- triclinic ordered Hf3Te0.75S0.25 (space group P1): r2SCAN mean interatomic distance between sulfur and its 9 nearest neighbouring atoms 2.790 angstrom